DFT results

TlGeS in P-3m1 by HSE06 -> computed band gap 0.7 eV
MgZr2As3 (001) surface in Immm by RPBE -> E_ad of H using RPBE 0.54 eV, CO adsorption energy (RPBE) -0.65 eV, ΔE_H* − ΔE_CO* from RPBE 1.19 eV
lithium metatitanate in Cmc2_1 by r²SCAN -> ρ_calc 2.76 g cm⁻³, E_hull (compound itself excluded from the hull) 70 meV per atom, cohesion energy 5.53 eV atom⁻¹; vs measured: Li2TiO3 (C2/c): density = 3.418 g/cm³
LaNi2B2 (103) surface in I4/mmm, nonmagnetic calculation by r²SCAN -> WF 3.6 eV
GaN: GaN with 1 C added and 2 N removed, in charge state −1, structure b8856f by PBEsol -> E_rel (start = 0) 0.06 eV
In knocked out of InAs at −2.5% strain by PBEsol -> defect-pair relaxation volume -18.6 Å^3
CsFeO2 in Fd-3m by r²SCAN+U -> net magnetization 0.0 μB/atom
ScGa2AlO6 in Pna2_1 by r²SCAN -> ρ_calc 4.89 g cm⁻³, E_hull (compound itself excluded from the hull) 26 meV per atom, cohesion energy 5.82 eV atom⁻¹